First-principles data

formula & symmetry & system & method & remark & nearest-neighbor Ta-P distance (charge state -1) [Å] & off-center distance of the Ta dopant, charge state -1 [Å] \\
\hline
Ga3AlP4 & P-43m, cubic & tantalum on the aluminum site, alloy with ordered site occupancies & r2SCAN & this charge state isn't settled & 2.41 & 0.00 \\